Simulation summary

| Crystal | Space group | System | Functional | Remark | Result |
|---|---|---|---|---|---|
| isolated slab with 8 metal-atom layers built from bulk P21/c HfO2 in the (111) orientation | - | 49 Å² surface cell, 4 H2O added to each of the top and bottom faces | r2SCAN on r2SCAN+rVV10 geometries | the same calculation in r2SCAN+rVV10 missed its lab check | surface formation energy (mean of both faces, relative to the crystal and free H2O at 0 K) -0.19 J/m2; energy of adsorption on the initially bare film, per H2O (negative when energetically favoured) -1.272 eV |
| free-standing (110) slab of tetragonal (P42/nmc) ZrO2 with 6 cation layers | - | indices defined for lattice constants 3.6, 3.6, 5.2 Å, nothing adsorbed | LDA on r2SCAN+rVV10 geometries | not checked against measurements; it may have no barrier to the lower form; only metastable | surface formation energy (mean of both faces) 2.15 J/m2; total energy relative to the bulk m-phase (P21/c) 647.0 meV per cation; abs. face-to-face vacuum-level offset 0.01 eV |
| VSi2 | P6222 | (11-20) surface, outer planes as cut: VSi2/V2Si2/Si2/VSi2 at depths of 0.0/1.1/1.2/2.3 Å | r2SCAN+rVV10//rev-vdW-DF2 | not checked against measurements | surface formation energy 2.56 J/m2 |
| isolated slab with 5 metal-atom layers built from bulk P21/c Hf0.5Zr0.5O2 in the (111) orientation | - | ordered in alternate Hf and Zr planes, both in-plane lattice constants strained by -1.5%, zero adsorbate coverage | one-shot HSE06 on r2SCAN+rVV10 orbitals and geometries | not checked against measurements | surface formation energy (mean of both faces, relative to the equally strained crystal) 1.23 J/m2; total energy referenced to the zero-strain bulk monoclinic phase (space group P21/c) 384.8 meV per cation; E_rel of the parent bulk at equal strain (ref. unstrained bulk m-phase, P21/c) 20.7 meV per cation |